1. amorphous SiO2 of ordinary density, built by bond switching, reaction Si-O + HF → Si-F + H-O of one molecule with one Si-O bond, at one 1.62 Å bond picked as typical, with the attacked Si bonded to 4 O, and the leaving O to 2 Si at an angle of 157° to the bond: r2SCAN on r2SCAN+rVV10 geometries (remark: barely checked against measurements; the glass is a bond-switching model; probably about 0.2 eV too low, to judge by coupled cluster on molecules) transition-state energy relative to the gas-phase molecule and pristine glass 1.36 eV, activation energy relative to the molecule's lowest-energy state next to the bond 1.57 eV